DFT results

* transition state in the aqueous oxidation of the Ge-Ge bond of GeH(GeH3)2-GeH3 (a cluster model of germanium) by H2O2, 3 further explicit waters, etchant at 1 mol/L, one-step oxidation; at this point: 2 Ge-O bonds form, Ge-Ge breaks and O-O breaks: ωB97M-V/SMD//B3LYP-D4 Ge-Ge Wiberg bond order (bond to the leaving group) 0.78, IAO charge on the central Ge atom 0.10 e, IAO charge on the leaving Ge 0.36 e, Ge-O WBO (bond being formed) 0.20
* first transition state in the aqueous oxidation of the Ge-Ge bond of Ge(OGeH3)2(GeH3)-GeH3 (a cluster model of germanium under its native oxide) by peracetic acid, 3 further explicit waters, etchant at 1 mol/L, multistep oxidation; at this point: Ge-O forms and 4 H transfers: ωB97M-V/SMD//B3LYP-D4 Ge-Ge Wiberg bond order (bond to the leaving group) 0.92, IAO charge on the central Ge atom 0.90 e, IAO charge on the leaving Ge 0.24 e, Ge-O WBO (bond being formed) 0.25